## cubic Laves phase LuCo₂
r²SCAN results
rms group velocity of electrons at the Fermi energy: 2.51 10⁵ m/s
unscreened plasma frequency along a: 3.47 eV
b-axis plasma frequency: 3.47 eV
unscreened plasma frequency along c: 3.47 eV